LAK on r2SCAN geometries predicts that an O atom (bonded to 2 In and 2 Zn; 3.38 Å from the defect) at an O vacancy (charge 0; the missing O was bonded to 2 In and 2 Zn; nearest metals Zn at 1.6 Å, In at 1.7 Å, In at 2.4 Å, Zn at 2.4 Å and Zn at 3.7 Å) in amorphous In-Ga-Zn-O (In:Ga:Zn = 2:1:3) (remark: such values missed their lab check; a learned potential made the glass) has a C_Q(¹⁷O) of -0.98 MHz.

DFT (PBEsol) gives an ordered alloy with Be on 1 of 16 Si sites in Si (Fd-3m) (neutral Si15Be cell of symmetry F-43m, in shear on (111) along [11-2], other stresses relaxed) a shear stress (true) at 1.4% applied shear strain of 0.48 GPa, a shear stress (true) at 3.5% applied shear strain of 1.09 GPa, a shear stress (true) at 7% applied shear strain of 2.16 GPa, a shear stress (true) at 10.5% applied shear strain of 3.16 GPa, a shear stress (true) at 14% applied shear strain of 4.22 GPa and a shear stress (true) at 17.5% applied shear strain of 5.02 GPa.

RPBE//rev-vdW-DF2 predicts that a (210) slab of orthorhombic hafnium monosilicide (Pnma) (outer planes as cut: Hf2/Si2/Si2/Hf2 at depths of 0.0/0.2/1.9/2.0 Å, axes: 6.9 × 3.8 × 5.2 Å) (remark: not checked against measurements) has an electron work function of 3.56 eV.

DD-PBE0 gives oxygen vacancy (V_O) in amorphous gallium zinc oxide with Ga:Zn = 2:1 (simulation cell of 168 atoms, sample ID 8) (remark: a learned potential made the glass; not checked against measurements; corrected for the glass's own relaxation) a macroscopic migration barrier, highest saddle on the easiest long-range path minus deepest-site energy, q = +2 of 1.56 eV.